First-principles data

amorphous SiO2 bearing 4.1 OH groups per square nanometer, surface O atom (bonded to Si, and to Hf of the adsorbate; 0.5 Å below the adsorbate-free surface's top heavy atom; one of 2 alike) beside the adsorbed product of the step O-H* + O-HfBr3* → (O)2HfBr2* + HBr (earlier: HfBr4 binds at O-H and loses Br as HBr), at a coverage of 0.69/nm² | r2SCAN on r2SCAN+rVV10 geometries (remark: one small patch, and a learned potential made the glass; the surface is metastable, as it has a lower form; the product may have lower forms) | ground-state Bader charge of O: -1.41 e | O Bader charge (core-hole state, incl. hole charge): -0.81 e | peak-to-peak variation of the initial-state oxygen 1s shift among like atoms: 0.11 eV
(0001)-oriented α-Al2O3 with its surface hydroxylated to 15.3 bridging OH per nm², surface O atom (bonded to 2 Al, and to Mg of the adsorbate; level with the adsorbate-free surface's top heavy atom) beside the adsorbed product of the step O-H* + MgCp2 → O-Mg(C5H5)* + CpH, at a coverage of 0.73/nm² | r2SCAN on r2SCAN+rVV10 geometries (remark: the product may have lower forms) | ground-state Bader charge of O: -1.63 e | O Bader charge (core-hole state, incl. hole charge): -0.91 e